formula & symmetry & functional & remark & magnetic moment per atom [μ_B/atom] \\
\hline
monoclinic Ag1 Cr1 F5 & C2/c & r²SCAN+U & the magnetic order is undecided & 0.3 \\
orthorhombic Co6 Mn3 Sn2 Te1 & Immm & r2SCAN & - & 1.4 \\